## monoclinic Mo3WS3Se5 [Cm], neutral S-on-Mo antisite defect (S_{Mo}) (next to 2 S and 4 Se), 24-atom cell, from the pure elements
HSE06+D3(BJ) results
remark: doubtful: it includes the strain energy of another functional's geometry
ΔE_f: 5.73 eV